Computed values

Q: What does HSE06+D3 give for IrTaTe4 [C2/m]?
A: The computed bandgap energy is 0.00 eV.

Task: estimate the hybrid DFT (HSE06) result for Rb$_2$NaInBr$_6$ [Fm-3m, No. 225].
Answer: computed bandgap energy 3.13 eV

Task: estimate the HSE06+D3 result for CuSbSCl$_2$ [Cmcm, No. 63].
Answer: computed bandgap energy 1.49 eV

Task: estimate the DFT (PBE) result for ScFe$_2$Si$_2$ [I4/mmm, No. 139].
Answer: computed bandgap energy 0.00 eV

Q: What does hybrid DFT (HSE06) give for Rb$_2$CuRhBr$_6$ [Fm-3m, No. 225]?
A: The computed bandgap energy is 1.02 eV.

Task: estimate the hybrid DFT (HSE06) result for CsBiS$_2$ [P2$_1$/c, No. 14].
Answer: computed bandgap energy 2.65 eV
Experimentally, CsBiS2 (P21/c) has a band gap of 1.43 eV (β, CsSbS2 type).

Task: estimate the hybrid DFT (HSE06) result for KOH [P4/nmm, No. 129].
Answer: computed bandgap energy 5.68 eV

Task: estimate the hybrid DFT (HSE06) result for Pr$_2$WN$_4$ [Fd-3m, No. 227] (remark: 4f levels left out).
Answer: computed bandgap energy 0.80 eV

Q: What does r²SCAN+U give for NiVO(PO4) [C2/c]?
A: The computed bandgap energy is 1.17 eV.

Q: What does hybrid DFT (HSE06) give for HfThBr8 [C2, No. 5]?
A: The computed bandgap energy is 3.18 eV.

Q: What does DFT (r2SCAN) give for NaBH4 [R3m]?
A: The computed bandgap energy is 7.08 eV.

Task: estimate the hybrid DFT (HSE06) result for Ca$_6$Au$_2$N$_3$Cl [P-3m1, No. 164].
Answer: computed bandgap energy 1.46 eV

Q: What does DFT (r2SCAN) give for CoSiP [Pmn2$_1$, No. 31] (no spin)?
A: The computed bandgap energy is 0.00 eV.

Q: What does hybrid DFT (HSE06) give for BiCdSe$_2$Cl [Pnma, No. 62]?
A: The computed bandgap energy is 2.26 eV.

Q: What does DFT (r2SCAN) give for Mg$_2$Ge$_3$O$_6$(OH)$_4$ [P1, No. 1]?
A: The computed bandgap energy is 4.40 eV.

Task: estimate the hybrid DFT (HSE06) result for Ba$_2$YbCl$_6$ [P-3m1, No. 164].
Answer: computed bandgap energy 3.50 eV

Task: estimate the r²SCAN+U result for Ca$_2$FeTiO$_6$ [P2$_1$/c, No. 14].
Answer: computed bandgap energy 0.00 eV

Q: What does DD-r²SCANH with spin-orbit coupling give for Cs2SiF6 [P63mc]?
A: The computed bandgap energy is 13.14 eV.

Task: estimate the hybrid DFT (HSE06) result for LuAuSn [F-43m].
Answer: computed bandgap energy 0.13 eV

Q: What does rev-vdW-DF2 give for NaLuS$_2$ [R-3m, No. 166]?
A: The computed bandgap energy is 2.19 eV.

Task: estimate the hybrid DFT (HSE06) result for Ra3PdSe5 [P21/m].
Answer: computed bandgap energy 1.57 eV

Q: What does r²SCAN+U give for BaLaFeTiO$_6$ [F-43m, No. 216]?
A: The computed bandgap energy is 2.45 eV.

Task: estimate the r²SCAN+rVV10 result for NaTlTeCl$_6$ [P312, No. 149].
Answer: computed bandgap energy 2.57 eV

Q: What does hybrid DFT (HSE06) give for AgCoCl$_3$ [R-3c, No. 167]?
A: The computed bandgap energy is 3.80 eV.